Calculated properties

Sr₃IrO₆ [C2/m] by DFT (PBEsol) (remark: doubtful: two programs disagree under PBEsol) → formation energy from the elements -2.14 eV atom⁻¹
(311)-oriented L12 Pt₃Ag surface [Pm3̄m], 3.6 Å film by HSE06 hybrid DFT (remark: doubtful: it includes the strain energy of another functional's geometry) → γ_surf 1.60 J/m²
Sc₆MnGa₅ [Immm], Sc-site Lu (next to 6 Ga, 2 Mn and 6 Sc), 1 in 12 by r2SCAN meta-GGA → N(E) within ~0.4 eV of E_F 0.369 states/eV per atom
Cs2SrZn2Se4 [C2/m] by HSE06 hybrid DFT → shortest interatomic distance 2.411 angstrom